Cr4N (Pm-3m) was studied in SevenNet-0 (machine-learned potential) (remark: without LO-TO splitting), where its top zone-centre optical mode equals 600 cm⁻¹.
Experimentally, TiO (phase not stated) has a formation enthalpy of -2.812 eV/atom (298.15 K). Within HSE06, TiO (F-43m) (remark: doubtful: it includes the strain energy of another functional's geometry) is found to have an E_f of -2.19 eV per atom.
Al2 In1 Sb3 (No. 44) was studied in r2SCAN, where its theoretical density equals 4.726 g/cc, its average nearest-neighbor distance ⟨d_NN⟩ equals 2.698 Å, its lattice parameter a equals 4.455 Å, its lattice parameter b equals 13.36 Å, its unit-cell edge length c equals 6.306 Å and its ⟨d_NN⟩ (Sb site, 4-fold coordination) equals 2.730 Å.
Within vdW-DF2, barium thioaluminate (No. 97) is found to have an elastic tensor component C33 of 96.27 GPa, an elastic tensor component C44 of 18.78 GPa, a ν (Hill average) of 0.256, a longitudinal acoustic velocity (polycrystalline average) of 4.612 km/s, a polycrystalline shear wave velocity of 2.640 km/s and an elastic-constant Debye temperature T_D of 290.1 K.
Within r²SCAN+rVV10, V2WFe (Fm-3m) is found to have an atomic volume of 13.0 Å3/atom.
C2 Ge10 Si1 Sn3 (No. 8) (uniaxial [010] strain of +2.4%) was studied in PBEsol, where its atomic volume equals 21.7 Å3/atom.
Ir1 O4 Ru1 (No. 65) (uniaxial [010] strain of +1%) was studied in OFR2, where its calculated band gap equals 0.00 eV.
Al1 Ba1 O4 Y1 (No. 74) was studied in HSE06, where its calculated E_g (direct) equals 4.357 eV.